First-principles data

[DFT-r2SCAN] HfTiAu2 [P4mm], pressure: 2.5 GPa: average volume per atom = 17.8 Å³ per atom
[DFT-HSE06] CaAuZn2Sn [Fmm2]: average volume per atom = 21.8 Å³ per atom
[DFT-PBEsol] Ge5S4Se [I4/mmm]: lowest Γ-point phonon frequency excluding acoustic modes (imaginary reported as negative) = -94.88 1/cm
[DFT-r2SCAN] LiO8 [Cm], pressure: 6 GPa: longest Li–neighbour distance in the first coordination sphere = 2.117 angstrom, volumetric change = -11.96 %
[WC] Be2Ge2P3As [C2]: harmonic mean of the directional hole effective masses = 0.241 mₑ
[DFT-HSE06] SrLaAuS3 [Cmcm]: lowest Γ-point phonon frequency excluding acoustic modes (imaginary reported as negative) = 24.55 1/cm
[DFT-r2SCAN] Pb2Ge3S2Se3 [R3m], pressure: 0.5 GPa: average volume per atom = 24.4 Å³ per atom
[HSE12s] RuRh2Pd [P4/mmm]: near-Fermi-level density of states (DOS, window half-width ≈ 0.2 eV) = 0.837 states/eV per atom, average electron speed at the Fermi level = 5.923 10⁵ m/s
[DFT-r2SCAN] Sr2CaMg6Sb6 [P-31m]: electron effective mass m* = 0.31 mₑ
[DFT-r2SCAN] Cu3Ge [Pm-3m]: E_form = 0.03 eV atom⁻¹
[r2SCAN+SOC] Sc4As3S [Cmmm], ε_biax = +2% in the (001) plane, all other strains zero: near-Fermi-level density of states (DOS, window half-width ≈ 0.2 eV) = 0.247 states/eV per atom, strain energy Es = 10.92 meV/atom, ⟨σ∥⟩ (tension positive) = 4.196 GPa
[MACE-MPA-0 (machine-learned potential)] In5P4Sb [R3m]: lowest Γ-point phonon frequency excluding acoustic modes (imaginary reported as negative) = 29.96 1/cm